| Formula | Space group | System | Theory | Remark | Surface energy [J/m²] |
|---|---|---|---|---|---|
| SrYAgSe3(010) slab | P2_1/m | 8.2 Å slab | HSE06 | doubtful: it includes the strain energy of another functional's geometry | 0.65 |
| Cs2TiF4Cl2(010) slab | C2/m | 3.4 Å slab | PBEsol | - | 0.13 |
| BiSb3Te6(100) slab | Imm2 | 4.3 Å slab | HISS | doubtful: it includes the strain energy of another functional's geometry | 0.08 |
| TiAgIn | C2/m | (100) surface, 14.3 Å film | HSE06 | doubtful: it includes the strain energy of another functional's geometry | 1.14 |